SevenNet-l3i5 (machine-learned potential) gives CdO<sub>6</sub>SiTe (space group P312) a bulk elastic modulus of 119 GPa. When InSe (rhombohedral, R3m) at ambient pressure is measured, the smallest direct gap is 1.35 eV. evGW0@r2SCAN predicts that rhombohedral indium(II) selenide (at 3 GPa) has a theoretical smallest valence-to-conduction band gap at the same k-point of 1.430 eV. DFT-PBEsol predicts that alpha-stannous sulfide (space group Pnma) (+2.4% biaxial strain in (010), no Poisson relaxation) (remark: doubtful: it relaxed to a cell whose proportions differ from the given one's by over 8%) has a lowest ω<sub>opt</sub>(Γ) (< 0 if imaginary) of 35.37 1/cm. MACE-MPA-0 (machine-learned potential) gives TeTi<sub>2</sub> (space group P6<sub>3</sub>/mmc) a lowest ω<sub>opt</sub>(Γ) (< 0 if imaginary) of 65.07 1/cm. HSE03 predicts that RbCu3SSe (space group P3m1) (on the lattice of CsCu3SSe) has a theoretical smallest valence-to-conduction band gap at the same k-point of 2.749 eV. DFT (r2SCAN) gives AsCuGa2Te2 (space group I-4m2, tetragonal) a lowest ω<sub>opt</sub>(Γ) (< 0 if imaginary) of 54.32 1/cm, an orientation-averaged phonon thermal conductivity at 300 K of 13.45 W m-1 K-1, a κ<sub>lat</sub> ⊥ c at 300 K of 15.31 W m-1 K-1 and a directionally averaged lattice thermal conductivity at 300 K without isotope scattering of 13.85 W m-1 K-1. DFT-PBEsol predicts that CdHfZn (space group P4/nmm) (at the lattice parameters of HfAgZn) has a theoretical bandgap energy of 0.0 eV. hybrid DFT (HSE06) gives Br<sub>3</sub>ClH<sub>3</sub>I<sub>2</sub>Li<sub>3</sub> (space group Cm) (under biaxial strain of -0.5% in the (001) plane) a theoretical bandgap energy of 5.1 eV.